Formula	Space group	System	Method	Remark	net magnetic moment of the simulation cell (spin only) [μ_B]	Highest spin moment of any atom [μ_B]
zinc telluride	P6$_{4}$22, no. 181	tantalum substitutional on zinc, site fraction 1/12	r2SCAN	doubtful: two programs disagree under PBEsol	3	1.798